Calculated properties

Task: estimate the r²SCAN+rVV10 result for bis(cyclopentadienyl)ruthenium adsorbed on methylated amorphous SiO2 with 2.8 Si-CH3/nm² and 1.4 OH/nm² (model of SiOCH) (1.45 nm² cell) (remark: not checked against measurements; one patch of a glass that a learned potential made; the slab may have a lower form).
Answer: molecular adsorption energy, E(surface + molecule) − E(surface) − E(molecule) -0.77 eV

Q: What does r²SCAN+rVV10 give for (ethylcyclopentadienyl)(pyrrolyl)ruthenium adsorbed on a full inhibitor layer of bis(dimethylamino)dimethylsilane (bound by SiMe2(NMe2)2 → SiC6H17N2* + ½ H2; 1.9 per nm²) on bare Ru(0001) (1.57 nm² cell) (remark: not checked against measurements; it binds more strongly between the inhibitors)?
A: The molecular adsorption energy, E(surface + molecule) − E(surface) − E(molecule) is -0.76 eV.